## m-ZrO₂ (001) slab in vacuum (P21/c, 6 cation layers), unpassivated slab, 2×1 in-plane supercell, 1 Hf in place of Zr per 54 Å², dopants in the outermost cation plane
r²SCAN on r²SCAN+rVV10 geometries results
remark: the same calculation in r2SCAN+rVV10 missed its lab check
segregation energy from the film's middle (negative if favorable): 0.058 eV per Hf